Relaxed structures from a DFT study of interstitial F near the interface of amorphous Al2O3 on amorphous InGaZn4O7

They can include metastable forms and reference structures, such as a clean host or a free molecule. Learned potentials proposed many of the starting structures, and made any amorphous part.

A periodic cell (Al104FGa22In22O310Zn88, charge -1), relaxed in HSE06:
547
Lattice="11 11 0 -11 11 0 0 0 25.5228" pbc="T T T"
O 2.19 11.275 0.001
Al 3.619 12.318 0.043
Zn 3.556 15.365 0.046
Zn 0.556 1.345 0.144
Zn 3.57 4.327 0.119
Zn 2.362 6.826 0.159
O -2.42 7.758 0.187
Zn 0.554 12.288 0.162
O -5.502 14.827 0.178
O 5.501 14.861 0.177
O -2.447 18.736 0.188
Al -0.347 4.618 0.341
Zn -5.922 8.662 0.339
Al -0.296 15.547 0.336
Zn 5.096 8.614 0.383
Zn 2.242 17.95 0.376
Zn -0.458 7.912 0.471
Ga -4.328 11.489 0.484
Ga 6.638 11.478 0.504
Zn -0.487 18.848 0.458
O -3.98 9.719 0.555
O 6.992 9.708 0.586
In -3.45 5.838 0.677
O 3.192 8.757 0.731
In -3.417 16.802 0.653
O -7.81 8.832 0.779
O 2.99 5.609 1.445
O -5.018 7.224 1.399
O 6.018 7.174 1.436
Zn -2.374 13.293 1.397
Zn 8.623 13.276 1.415
O 2.994 16.586 1.436
O -7.05 12.819 1.658
O 3.957 12.839 1.699
O -0.552 1.548 1.809
O -0.561 12.539 1.817
O -3.23 3.945 2.064
O -0.16 4.503 2.123
O 0.797 7.622 2.132
In 7.746 8.428 2.119
In -3.27 8.457 2.106
O 6.864 12.338 2.11
O -4.114 12.352 2.093
O -3.23 14.981 2.05
O -0.13 15.448 2.122
O 0.87 18.569 2.112
In -5.279 14.17 2.269
In 5.721 14.18 2.259
Zn 4.458 6.514 2.393
Zn 4.458 17.523 2.369
Zn 1.335 5.752 2.537
Zn 2.343 8.862 2.55
O -2.445 6.566 2.563
Zn -8.645 8.886 2.612
Zn 1.359 16.676 2.577
O -2.309 17.582 2.568
Zn -0.295 10.884 2.779
Zn 10.718 10.885 2.774
O -1.467 20.352 2.941
O -1.483 9.359 2.953
O -9.321 10.678 3.021
O 1.677 10.656 3.035
Ga 3.052 11.941 3.047
Ga -7.946 11.955 3.029
Zn 0.332 2.804 3.133
Zn 0.329 13.767 3.16
O -6.142 15.853 3.309
O 4.88 15.873 3.296
Zn -0.525 18.677 3.538
In -2.08 4.813 3.629
Zn -0.526 7.717 3.587
O -7.211 7.907 3.623
O 3.778 7.916 3.607
O -4.054 9.594 3.634
O 6.951 9.563 3.633
In -2.063 15.809 3.64
O 2.179 2.452 3.769
O -6.604 11.02 3.844
O 4.394 10.998 3.848
Zn -4.688 11.64 3.848
O 2.175 13.427 3.8
Zn 6.297 11.627 3.854
O 1.934 5.479 4.425
Zn 5.277 8.93 4.433
Zn -5.727 8.952 4.431
O -5.416 13.528 4.354
O 5.517 13.535 4.356
O 1.959 16.451 4.449
In 3.4 3.876 4.638
Ga -2.367 10.017 4.592
Ga 8.637 9.999 4.582
In 3.447 14.849 4.613
O -0.797 3.391 4.677
O -0.797 14.382 4.692
Zn -5.247 5.72 4.823
O -0.728 11.166 4.774
O 10.268 11.153 4.769
Zn -5.248 16.692 4.833
O 0.906 8.387 4.902
O 0.911 19.372 4.862
O -1.068 6.305 5.005
O -1.044 17.289 5.039
Zn 2.591 7.324 5.066
Zn 1.03 10.336 5.133
Zn 2.599 18.31 5.077
Zn -9.994 10.317 5.189
O -3.432 5.004 5.283
O 7.666 11.414 5.342
O -3.423 16.003 5.28
O -3.325 11.429 5.365
O 6.334 7.348 5.555
O -4.657 7.368 5.55
In 0.368 4.841 5.718
Zn -6.753 11.474 5.727
Zn 4.246 11.452 5.736
In 0.383 15.827 5.738
O -2.082 8.629 5.768
O -2.084 19.615 5.766
Ga -2.883 6.858 5.888
Zn 9.413 12.544 5.913
Zn -1.587 12.554 5.937
Ga -2.888 17.851 5.907
O -6.371 15.621 6.082
O 4.628 15.645 6.072
O -5.915 9.747 6.193
O 5.098 9.734 6.189
O -8.605 11.219 6.201
O 2.386 11.214 6.202
In -4.557 14.207 6.189
In 6.43 14.222 6.171
O 1.795 3.591 6.642
In -0.278 7.955 6.621
In -0.268 18.935 6.593
O 1.79 14.589 6.68
O 3.236 7.732 6.834
O 3.234 18.745 6.845
Zn -4.379 10.818 6.912
Zn 6.633 10.804 6.906
Zn 1.51 1.664 7.025
O -5.644 12.463 7.019
O 5.363 12.454 7.014
Zn 1.513 12.666 7.028
O 8.17 13.449 7.123
Zn -5.689 8.132 7.216
Zn 5.305 8.13 7.226
O -2.822 13.452 7.172
O 0.544 6.161 7.4
O 0.554 17.164 7.422
Zn -8.243 9.602 7.47
Zn 2.728 9.579 7.453
O 0.726 20.468 7.489
O -0.312 1.472 7.579
O 0.724 9.446 7.554
O -0.309 12.495 7.595
O -2.271 6.913 7.712
O -2.282 17.911 7.73
Zn 4.678 5.124 7.968
Zn 4.666 16.117 7.959
Zn 2.314 6.786 8.219
O 6.232 15.036 8.182
O -4.744 15.065 8.185
Zn 2.318 17.802 8.234
O -4.254 9.658 8.448
Zn -1.316 2.856 8.527
Ga 1.963 3.842 8.503
O -5.415 6.759 8.525
O 5.588 6.768 8.54
O 6.763 9.67 8.458
Ga 1.954 14.849 8.531
Zn 0.015 10.858 8.633
Zn -6.756 12.218 8.596
Zn 4.222 12.183 8.571
Zn -1.305 13.873 8.571
Zn 0.03 21.84 8.641
Zn -3.716 5.623 8.829
Zn -4.004 13.411 8.842
Zn 6.976 13.353 8.777
Zn -3.697 16.648 8.846
Zn -0.773 5.72 8.934
O -7.168 10.33 8.94
O 3.816 10.304 8.9
O -8.46 13.124 8.858
O 2.545 13.13 8.877
Zn -0.759 16.731 8.959
O 3.1 5.131 9.09
In -2.696 8.512 9.113
In 8.322 8.528 9.138
O 3.103 16.137 9.106
O -2.23 4.466 9.313
O 0.382 4.014 9.39
O 0.39 15.028 9.444
O -2.219 15.484 9.372
O -1.535 10.141 9.666
O 9.498 10.141 9.696
O 2.36 7.739 9.839
O 5.669 12.411 9.924
O 2.375 18.761 9.852
O -5.314 12.442 9.956
Zn -5.317 10.262 10.085
Zn 5.691 10.253 10.1
O 8.537 13.041 10.056
O -2.433 13.069 10.121
O -0.558 7.125 10.247
O -9.82 10.986 10.241
O 1.141 10.991 10.244
O -0.549 18.147 10.254
O -3.479 7.091 10.389
Zn -5.491 7.291 10.386
Zn 5.511 7.292 10.403
O -3.473 18.114 10.418
In -8.148 9.637 10.718
In 2.825 9.627 10.664
Ga -2.474 11.372 10.8
Ga 8.552 11.381 10.832
Ga 1.085 7.263 11.035
In -8.851 12.707 10.963
In 2.123 12.713 10.956
Ga 1.092 18.287 11.043
Ga -2.605 3.672 11.08
O -6.236 8.858 11.245
O 4.736 8.86 11.229
Ga -2.576 14.719 11.151
Zn 3.461 16.133 11.231
Zn 0.385 4.406 11.348
Zn 3.468 5.101 11.253
Zn -0.254 9.943 11.325
O 6.582 14.915 11.333
O -3.859 10.405 11.373
O 7.166 10.394 11.38
Ga -5.606 13.504 11.438
Ga 5.377 13.499 11.365
O -7.315 14.185 11.402
O 3.676 14.207 11.45
O -4.393 14.92 11.39
Zn 0.383 15.44 11.421
Zn -0.214 21.003 11.385
Zn -2.034 6.96 11.703
Zn -2.021 17.987 11.73
O -1.43 4.927 11.804
O 3.477 11.345 11.758
O -6.059 6.164 11.941
O -7.534 11.344 11.866
O -1.416 15.998 11.878
O 1.687 5.772 12.031
O 4.928 6.165 11.95
O 1.177 8.824 11.99
O 1.197 19.836 12.015
O 0.732 2.682 12.141
O 9.806 11.463 12.147
O 0.679 13.659 12.117
O 1.704 16.807 12.056
O -1.25 11.374 12.161
O -1.639 8.667 12.594
O -1.6 19.681 12.636
Zn -4.545 5.306 12.773
Zn -4.541 16.347 12.81
O -2.575 2.618 12.854
O -2.487 13.707 12.95
Zn -6.229 7.878 12.989
Zn 4.674 7.874 12.981
Zn -3.273 9.614 13.031
Zn 7.706 9.56 13.038
Ga -0.822 12.907 13.046
Ga -0.824 2.009 13.117
O 5.598 12.673 13.112
O -5.334 12.658 13.156
Al 4.087 11.578 13.365
Al -6.857 11.605 13.451
O -3.018 6.26 13.596
Zn -0.024 8.637 13.633
Zn -1.37 5.279 13.746
O -3.009 17.289 13.673
Zn 0.024 19.624 13.666
Zn -1.331 16.383 13.847
O 2.932 7.576 13.872
O 3.055 18.6 13.887
Al 1.916 6.115 13.992
Al 2.056 17.135 14.025
Zn 1.577 2.714 14.097
O 0.12 6.712 14.112
O -4.643 8.333 14.143
O 6.278 8.333 14.1
Ga 7.104 13.41 14.104
Zn 1.534 13.817 14.118
Zn 4.316 14.26 14.073
O 3.122 12.715 14.19
Ga -3.871 13.474 14.162
O 2.823 15.522 14.226
O 2.702 4.475 14.253
O 4.207 10.041 14.257
O -7.787 12.737 14.323
O -4.795 15.126 14.347
O 6.207 15.077 14.338
O 0.312 17.79 14.3
O 0.202 1.27 14.393
O -0.542 3.717 14.354
O -6.74 10.056 14.366
Zn -6.657 14.282 14.428
O -0.201 15.023 14.412
O 0.108 12.402 14.472
O -3.76 10.627 14.644
O 7.173 10.619 14.608
O 1.168 9.739 14.712
O 1.258 20.673 14.768
Al -8.123 8.997 14.942
Al 2.789 9.032 14.866
Al -3.39 7.329 14.978
Al -3.517 18.347 15.037
Al -5.2 9.793 15.298
Al 5.723 9.761 15.261
Al -10.645 11.001 15.511
Al 0.347 11.086 15.526
O -1.846 7.833 15.808
O -3.095 12.894 15.773
O 7.745 12.863 15.764
O 1.587 6.02 15.892
O -2.073 18.88 15.924
Al -0.033 6.777 15.951
O 9.703 10.447 15.953
O -1.272 10.459 15.977
Al -2.885 11.177 16.036
Al 8.087 11.153 15.981
O 4.453 16.744 16.043
O 1.966 17.09 16.02
Al -0.347 3.766 16.077
Al 2.643 4.61 16.143
Al -0.034 14.983 16.122
Al 3.08 15.483 16.148
Al -5.047 15.739 16.135
Al 5.941 15.771 16.054
Al 0.374 17.841 16.109
O 1.396 3.27 16.218
O 4.233 5.554 16.162
O 4.61 14.242 16.157
O 1.637 14.314 16.246
O -4.383 17.418 16.226
O -4.015 6.341 16.284
O -5.946 14.142 16.299
O -1.024 5.407 16.518
O 3.185 8.727 16.495
O 5.337 11.154 16.546
O -7.802 8.527 16.599
O -5.549 11.205 16.599
O -4.687 8.855 16.722
O 6.332 8.882 16.702
O -0.691 16.59 16.697
O -3.398 15.265 16.91
O -3.664 4.109 17.013
O 0.366 8.187 17.032
Al -1.201 9.007 16.969
O -10.014 11.485 16.985
O 0.949 11.59 17.013
Al -1.278 19.995 16.989
Al 4.868 12.768 17.11
O 0.383 19.337 17.069
O -1.218 2.83 17.209
O -1.013 14.104 17.193
Al 1.66 1.965 17.431
Al -5.929 12.788 17.39
Al -2.823 13.64 17.425
Al 3.502 17.57 17.398
Al -2.565 5.396 17.498
Al 1.702 13.024 17.476
Al 7.943 13.503 17.531
Al -2.217 16.366 17.615
Al 3.687 6.156 17.739
Al 2 8.611 17.734
O 7.725 10.974 17.735
Al 6.476 7.405 17.809
O -3.234 10.86 17.754
Al -4.58 7.486 17.861
O 3.327 12.494 17.937
O -7.659 12.618 17.857
O 3.127 15.798 17.935
Al 1.988 19.85 17.881
O 2.931 4.566 17.974
Al -4.929 10.234 17.998
Al 6.067 10.191 17.968
O 6.167 13.287 18.233
O -4.457 13.383 18.398
O -5.989 6.617 18.468
O -3.092 17.596 18.536
O 5.185 6.378 18.579
O -3.239 6.61 18.631
O 2.538 7.166 18.588
O 2.42 18.309 18.621
O -1.458 9.369 18.676
O -1.501 20.444 18.701
O 1 2.818 18.843
O 2.179 9.97 18.829
O -1.915 12.778 18.825
O -8.734 10.227 18.921
O 1.205 13.966 18.867
O -1.865 4.549 19.045
Al -0.834 3.042 19.073
O 5.989 8.743 19.075
O -5.019 8.865 19.134
O 8.776 12.87 19.1
Al -0.647 14.057 19.074
Al -2.007 11.075 19.205
Al 3.313 11.264 19.212
O -1.719 15.55 19.162
O 5.074 11.049 19.315
Al 8.924 11.119 19.259
O -5.914 11.265 19.255
Al -7.695 11.75 19.443
Al 2.39 3.925 19.519
Al 2.559 15.206 19.462
Al 5.738 14.081 19.729
O -4.555 4.678 20.048
Al -4.204 13.994 20.045
O 1.162 5.219 20.055
Al -2.805 5.583 20.146
Al -5.797 5.935 20.086
Al -0.968 8.428 20.06
O 3.953 14.115 20.094
O 1.177 16.289 20.066
Al -0.96 19.547 20.108
Al 5.291 5.799 20.241
O 0.757 8.326 20.168
O -7.58 13.595 20.217
O -4.344 15.735 20.182
Al -2.7 16.641 20.193
O 0.764 19.452 20.191
Al 2.017 6.907 20.3
O -0.307 11.174 20.286
O 10.68 11.233 20.325
Al 2.045 17.977 20.332
Al 1.185 10.082 20.409
O -1.584 6.899 20.476
Al -9.768 10.169 20.469
O -3.225 10.9 20.536
O -1.602 18.02 20.501
Al -5.986 8.641 20.593
Al 5.069 8.582 20.577
O 7.745 10.785 20.576
O 3.587 16.579 20.642
O 3.66 5.359 20.666
Al -4.918 11.341 20.79
Al 6.082 11.309 20.843
O 2.462 11.354 20.772
O -0.467 3.032 20.933
O -0.273 13.946 20.89
O 3.34 8.242 20.951
O -7.69 8.308 21.008
O -8.546 11.343 20.979
F -2.814 13.848 20.977
O -5.219 13.045 21.133
O 5.882 13.03 21.139
O -5.152 7.164 21.206
O 5.872 7.127 21.26
Al 0.638 15.333 21.421
Al 0.519 4.392 21.453
O -1.549 9.138 21.589
O -5.718 10.023 21.631
Al -0.26 1.436 21.694
O 5.303 9.942 21.659
Al -0.209 12.373 21.668
O -1.492 20.178 21.692
Al -6.802 13.552 21.825
Al 4.225 13.624 21.841
O -2.681 5.533 22.012
O 2.082 3.814 22.145
O 1.843 6.577 22.11
O 2.249 14.722 22.055
O -2.562 16.582 22.075
O 1.838 17.606 22.144
Al -1.984 7.284 22.169
Al -2.578 10.498 22.203
Al 8.408 10.487 22.25
Al -1.954 18.312 22.228
O 0.947 10.032 22.354
Al 3.266 5.279 22.528
O 9.216 12.133 22.535
Al 3.299 16.316 22.513
O 0.923 21.062 22.497
Al 2.367 11.279 22.562
O -1.682 12.079 22.584
Al 2.978 8.028 22.714
Al -8.69 11.301 22.732
Al -8.018 8.04 22.769
O 3.965 12.121 22.758
O -6.318 15.008 22.826
O 4.723 15.06 22.82
O -7.061 12.142 22.912
O 1.108 12.573 22.945
O 1.018 1.629 23.002
O -0.282 4.855 22.974
O -3.36 7.872 23.039
O -4.134 11.322 22.989
O 6.832 11.299 23.015
O -0.179 15.751 22.956
Al -5.023 7.193 23.093
Al 5.972 7.198 23.127
O 7.637 7.91 23.056
O -6.784 6.798 23.182
O 4.198 6.793 23.18
O -0.572 7.497 23.243
Al -2.027 15.552 23.344
O -0.555 18.476 23.317
Al -2.103 4.609 23.359
Al -0.378 9.293 23.381
Al 5.071 10.543 23.379
Al -5.926 10.568 23.374
O 7.538 14.369 23.419
Al -0.394 20.292 23.448
O -7.715 9.784 23.507
O 3.263 9.816 23.465
Al -3.064 12.656 23.53
O -3.45 14.376 23.473
Al 0.78 6.359 23.63
Al 7.881 12.651 23.556
Al 0.829 17.326 23.66
Al 1.6 3.277 23.814
Al 1.656 14.233 23.77
O -2.029 9.907 23.863
O 8.958 9.946 23.932
Al -4.987 15.175 24.014
Al 6.026 15.195 24.019
O 5.746 8.846 24.102
O -5.23 8.861 24.064
O 2.286 16.06 24.091
O 2.285 5.134 24.154
O -4.472 5.852 24.233
O 1.901 7.872 24.154
O -4.504 16.843 24.245
O 1.935 18.83 24.23
Al -3.285 8.866 24.546
Al 7.697 8.878 24.573
O -8.057 13.741 24.825
O 3.019 13.704 24.768
Al -8.894 9.527 24.996
Al 2.121 9.539 24.983
O 0.34 3.191 25.114
O -1.957 4.767 25.135
O 0.301 9.538 25.085
O -5.933 11.368 25.099
O 5.043 11.383 25.084
O 0.402 14.125 25.098
O -1.901 15.728 25.126
O 0.289 20.482 25.163
O -2.947 12.446 25.26
O 8.004 12.459 25.277
O 0.34 6.17 25.418
O -8.836 11.305 25.373
O 0.361 17.113 25.433
Al -7.373 12.321 25.5
